CaMnBeP2 [P21/m]
functional: r²SCAN
formation energy: -0.89 eV per atom

Pt$_{4}$CuSb$_{3}$ [P6$_{3}$/mmc, #194]
functional: r2SCAN+rVV10
formation energy: -0.32 eV per atom

Cr$_{3}$Mn$_{3}$In$_{2}$ [Amm2, #38]
functional: r²SCAN
formation energy: 0.04 eV per atom

Zn$_{9}$Be$_{2}$Mn$_{2}$As$_{2}$Te$_{10}$ [P3m1, #156]
functional: r2SCAN+rVV10
formation energy: -0.45 eV per atom

TaMn$_{2}$Fe$_{6}$ [Imm2, #44]
functional: r²SCAN
formation energy: -0.02 eV per atom

PdGa$_{2}$O$_{3}$ [P3, #143]
functional: r²SCAN
formation energy: -1.66 eV per atom

Al2SiSe [I-42d]
functional: r²SCAN
formation energy: -0.37 eV per atom

Pt$_{2}$IrO$_{6}$ [Pnnm, #58]
functional: r²SCAN
formation energy: -0.72 eV per atom

BaY$_{2}$WTe$_{6}$ [P2$_{1}$/m, #11]
functional: r²SCAN
formation energy: -1.24 eV per atom

NiHfSe$_{4}$ [P$\bar{3}$m1, #164]
functional: r2SCAN+rVV10
formation energy: -0.90 eV per atom

(CH$_{4}$ON$_{2}$)$_{2}$(As$_{4}$O$_{6}$) [P4$_{2}$/nmc, #137]
functional: HSE06+D3
formation energy: -0.77 eV per atom

Hf$_{2}$GeO$_{2}$ [P$\bar{1}$, #2]
functional: r²SCAN
formation energy: -2.44 eV per atom

InGaSe [P$\bar{3}$m1, #164]
functional: r2SCAN+rVV10
formation energy: -0.44 eV per atom

CsAuSn$_{2}$ [Fd$\bar{3}$m, #227]
functional: r²SCAN
formation energy: -0.32 eV per atom

Pt$_{3}$AlO$_{2}$ [R$\bar{3}$m, #166]
functional: r²SCAN
formation energy: -1.42 eV per atom

Zr$_{5}$Bi$_{2}$As [I4/mcm, #140], non-spin-polarized
functional: r2SCAN+rVV10
formation energy: -0.66 eV per atom